First-principles data

r2SCAN run on (Mg,Mo)-codoped HfO2 in the non-polar Pbcn phase, with Mg on 6.25% and Mo on 6.25% of cation sites, cell and ions relaxed to zero stress, single Hf28Mg2Mo2O64 SQS cell (remark: not checked against measurements) finished: energy relative to the polar Pca21 phase = -3.7 meV per formula unit